Sc6Au5Sn [Immm] | r2SCAN | interband ε_2 averaged over 800–2500 nm 20
NbCuGe [Pnma] | r2SCAN | interband contribution to ε_2 at 3 eV 16 | interband contribution to ε_2 at 5 eV 11
LuVO3 perovskite | r2SCAN+U | 300 K effective density of valence-band states N_V 6.8e+20 per cm³ | splitting between the top valence band and the next same-spin band 0.00 eV | energy distance to the opposite-spin VBM 2.39 eV
AgMgInSe3 [Cm] | r2SCAN+rVV10 | pressure derivative of the band gap 41.0 meV/GPa | calculated change in band gap per unit volumetric strain -2.13 eV | calculated rate of change of the minimum vertical gap with the natural logarithm of volume -2.15 eV | bulk modulus of elasticity 52.0 GPa
SrNi2Ir [R3m], 193Ir Mössbauer spectroscopy | r2SCAN | isomer shift (IS) at the Ir site relative to Ir metal 2.11 mm/s
NaTlRaO3 [C2/c] | r2SCAN | m* of holes at 14° from the c-axis 1.3 mₑ | b-axis hole effective mass 3.7 mₑ | hole effective mass at 14° from the a* axis 12 mₑ
U2Co3Al [P63/mmc] | r2SCAN | size of the spin moment per uranium atom with spin-orbit interaction included 1.03 Bohr magnetons | size of the spin moment per cobalt atom with spin-orbit interaction included 0.36 Bohr magnetons
CeOBr2 [P21/m] | HSE06 | calculated minimum direct band gap 2.24 eV | calculated band gap including spin-orbit coupling 1.98 eV | calculated lowest direct bandgap including spin-orbit interaction 1.98 eV
Y6MgAl5 [Cmmm] | r2SCAN | G-modulus 40.9 GPa | Young's modulus E 101 GPa | ν 0.23 | ρ 4.01 g/cm3 | bulk modulus of elasticity 62.9 GPa | universal anisotropy index (5G_V/G_R + K_V/K_R − 6) 2.6
TlHCl2 [I4/mcm] | HSE06 | calculated minimum direct band gap 3.48 eV | calculated band gap including spin-orbit coupling 3.23 eV | calculated lowest direct bandgap including spin-orbit interaction 3.23 eV
Er2Nb3Ge4 [Pnma] | r2SCAN | mean atoms-in-molecules (AIM) basin volume for Er 15.7 Å3 | mean atoms-in-molecules (AIM) basin volume for Nb 16.4 Å3 | mean atoms-in-molecules (AIM) basin volume for Ge 21.6 Å3
SrCo2B2 [I4/mmm] | r2SCAN | average net Bader charge per Sr atom 1.38 e | average net Bader charge per Co atom -0.13 e | average net Bader charge per B atom -0.56 e